yttrium bismuth oxide (YBiO$_{4}$) (space group I4$_{1}$/amd)
functional: PBEsol
remark: doubtful: the cell is unstable against strain in DFT
elastic stiffness c11: 187.0 GPa
elastic stiffness c12: 50.08 GPa
elastic stiffness c13: 88.00 GPa
elastic stiffness c33: 276.0 GPa
elastic stiffness c44: 44.93 GPa

Al$_{2}$Se$_{2}$S (space group Cm), keeping the Ga$_{2}$Se$_{2}$S lattice
functional: rVV10
lowest ω$_{opt}$(Γ) (< 0 if imaginary): 49.16 cm⁻¹

InB$_{3}$Sb$_{2}$As$_{2}$ (space group Amm2)
functional: optB88-vdW
DOS near E$_{F}$ (about ±0.2 eV): 0.187 states/eV per atom

strontium calcium nitride (SrCa$_{2}$N$_{2}$) (space group P$\bar{3}$m1)
functional: r2SCAN+rVV10
orientationally averaged effective hole mass (harmonic average): 1.435 m0